cadmoselite (CdSe), As_{Se}, on 1 of 18 sublattice sites; rSCAN (remark: doubtful: the moment doesn't fit the electron count, so bands are partly filled on this k-mesh); net spin moment of the cell 0.600 μB; largest spin moment on one atom 0.128 μB
ZrSnS4 [P-3m1], As substituting for S (site 2 of 4), 1 in 24; PBE+D3(BJ) (remark: doubtful: the moment doesn't fit the electron count, so bands are partly filled on this k-mesh); net spin moment of the cell 0.755 μB; largest spin moment on one atom 0.157 μB
c-Si, neutral V_{Si}, 32 atoms/cell; WC (remark: doubtful: the moment doesn't fit the electron count, so bands are partly filled on this k-mesh); net spin moment of the cell 0.664 μB; largest spin moment on one atom 0.038 μB
rhodochrosite (MnCO3), neutral V_{C}, 40 atoms/cell; PBE; net spin moment of the cell 2 μB; largest spin moment on one atom 4.196 μB
YTaO4 [P21], H substituting for O (site 2 of 4), 1 in 16; PBEsol; net spin moment of the cell 1 μB; largest spin moment on one atom 0.572 μB
Ca3WO6 [P21/c], Cl substituting for O (site 3 of 3), 4.17% Cl; PBEsol (remark: doubtful); net spin moment of the cell 0.475 μB; largest spin moment on one atom 0.119 μB
orthorhombic MgHg3ZnTe5 [No. 44], neutral V_{Hg} (site 1 of 3), 30 atoms/cell; PBEsol (remark: doubtful); net spin moment of the cell 0.348 μB; largest spin moment on one atom 0.040 μB
Li3BS3 [Pnma], Ge substituting for B, 1 in 4; PBEsol; net spin moment of the cell 1 μB; largest spin moment on one atom 0.155 μB
Bi2Te3, Sb_{Te} (6-fold site) in a sheet, on 1 of 21 sublattice sites; PBE (remark: doubtful); net spin moment of the cell 0.500 μB; largest spin moment on one atom 0.098 μB
trigonal ZrTiSn2S8 [No. 156], Ga_{Sn} (site 2 of 2), on 1 of 6 sublattice sites; HSEsol (remark: doubtful); net spin moment of the cell 0.500 μB; largest spin moment on one atom 0.070 μB
Mg4CdCuO6 [P2/m], N substituting for O (site 1 of 4), 16.7% N; PBE (remark: doubtful: the moment doesn't fit the electron count, so bands are partly filled on this k-mesh); net spin moment of the cell 1.639 μB; largest spin moment on one atom 0.540 μB
rock salt PbSe [No. 225], In_{Pb}, on 1 of 16 sublattice sites; PBEsol (remark: doubtful); net spin moment of the cell 0.490 μB; largest spin moment on one atom 0.107 μB
InSb-I, neutral Sb_{In}, 32 atoms/cell; r2SCAN; net spin moment of the cell 0.013 μB; largest spin moment on one atom 0.001 μB
rhombohedral MgPbSSe [No. 160], Cl_{Se}, x_Cl = 25%; TASK (remark: doubtful); net spin moment of the cell 0.969 μB
rhombohedral MnS [No. 166], Ag_{Mn}, on 1 of 14 sublattice sites; PBEsol; net spin moment of the cell 4.001 μB; largest spin moment on one atom 4.036 μB
Li6SbBi [R-3m], Ge substituting for Bi, under -0.5% of biaxial strain in the (0001) plane ({111} on the underlying cubic axes), 1 in 4; PBE (remark: doubtful); net spin moment of the cell 0.477 μB; largest spin moment on one atom 0.064 μB
filled skutterudite EuRu4P12, neutral Ru_{P}, 34 atoms/cell; r2SCAN; net spin moment of the cell 14.38 μB; largest spin moment on one atom 6.638 μB
monoclinic In2Ga3Al3N8 [No. 6], neutral V_{In} (site 1 of 2), 32 atoms/cell; PBEsol (remark: doubtful: the moment doesn't fit the electron count, so bands are partly filled on this k-mesh); net spin moment of the cell 2.596 μB; largest spin moment on one atom 0.451 μB
orthorhombic MgZnSiO4 [No. 74], Cu_{Zn}, on 1 of 4 sublattice sites; PBEsol; net spin moment of the cell 0.998 μB; largest spin moment on one atom 0.594 μB
triclinic ordered Si1.25Ge1.75N4 [No. 1], C_{N} (site 10 of 16), on 1 of 16 sublattice sites; PBEsol; net spin moment of the cell 1 μB; largest spin moment on one atom 0.583 μB
cubic SrTiO3 [Pm-3m], In substituting for Ti, 25% In; PBE0 (remark: doubtful); net spin moment of the cell 0.497 μB; largest spin moment on one atom 0.054 μB
tetragonal AlAs [No. 119], neutral V_{Al}, -1% biaxial strain in the (001) plane, 32-atom supercell; PBE+D4 (remark: doubtful); net spin moment of the cell 0.484 μB; largest spin moment on one atom 0.040 μB
trigonal GeSi5 [No. 164], neutral Cu_{i}, 48 atoms/cell; PBE+D2 (remark: doubtful: the moment doesn't fit the electron count, so bands are partly filled on this k-mesh); net spin moment of the cell 0.556 μB; largest spin moment on one atom 0.045 μB
rhombohedral ordered CsCl0.5Br0.5 [No. 166], Se_{Br}, on 1 of 7 sublattice sites; r2SCAN; net spin moment of the cell 1 μB; largest spin moment on one atom 0.819 μB
GaAl3O6 [Cm], N substituting for O (site 1 of 6), 1 in 18; r²SCAN+D3(BJ); net spin moment of the cell 1 μB; largest spin moment on one atom 0.610 μB
wurtzite AlN [P63mc], O substituting for N, 5.56% O; PBEsol (remark: doubtful); net spin moment of the cell 0.481 μB; largest spin moment on one atom 0.026 μB
Al4As3Sb [P3m1], neutral As vacancy (site 3 of 3), 32-atom cell; rSCAN (remark: doubtful); net spin moment of the cell 0.333 μB; largest spin moment on one atom 0.018 μB
trigonal InGaAlP3 [No. 156], Cd_{In}, on 1 of 4 sublattice sites; PBE0 (remark: doubtful); net spin moment of the cell 0.000 μB; largest spin moment on one atom 0.000 μB
rhombohedral Li2TaNbO6 [No. 146], neutral Li_{Ta}, 40 atoms/cell; PBEsol; net spin moment of the cell 4 μB; largest spin moment on one atom 0.822 μB
Cd4SSe3 [R3m], Au substituting for Cd (site 3 of 4), 6.25% Au; PBE (remark: doubtful: the moment doesn't fit the electron count, so bands are partly filled on this k-mesh); net spin moment of the cell 0.538 μB; largest spin moment on one atom 0.116 μB
tetragonal ordered Hf0.5Zr0.5O2 [No. 88], neutral V_{Zr}, 24 atoms/cell; r2SCAN; net spin moment of the cell 4 μB; largest spin moment on one atom 0.671 μB
trigonal TiSiC2 [No. 156], P_{C} (site 8 of 8), on 1 of 24 sublattice sites; PBE; net spin moment of the cell 0.999 μB; largest spin moment on one atom 0.127 μB